Calculated properties

ScAl₂N₃ in No. 71 | r²SCAN | frequency of the lowest Γ-point optical mode (negative values denote imaginary frequencies): 206.3 cm⁻¹ | average lattice thermal conductivity at room temperature: 14.60 W m-1 K-1 | orientation-averaged phonon thermal conductivity at room temperature for isotopically pure material: 14.60 W m-1 K-1
FeRu₃Ga₁₂ in No. 38, +3.6% biaxial strain in the (001) plane | GGA-PBEsol | frequency of the lowest Γ-point optical mode (negative values denote imaginary frequencies): 57.98 cm⁻¹
InGa3AlN5 in R3m | GFN1-xTB (tight binding) | frequency of the lowest Γ-point optical mode (negative values denote imaginary frequencies): 53.92 cm⁻¹
Nb5Ni in Cmmm | MACE-MPA-0 (machine-learned potential) | frequency of the lowest Γ-point optical mode (negative values denote imaginary frequencies): 90.47 cm⁻¹